Calculated properties

* α-MoO3: PET-MAD-S 1.6 (machine-learned potential) (remark: doubtful: it includes the strain energy of another functional's geometry) structural energy difference relative to the P21/m form 1.14 meV atom⁻¹